Calculations on Cs2KScF6 [Fm-3m] with HSE yield a calculated band gap of 9.2 eV.